Calculated properties

C2H4 adsorbed at the bare (100) face of cubic TaN, distorted, undissociated, 0.65 molecules/nm² by RPBE (remark: the thin slab distorts; the surface is metastable, as it has a lower form) → shortest C(adsorbate)-Ta(surface) bond length 2.24 Å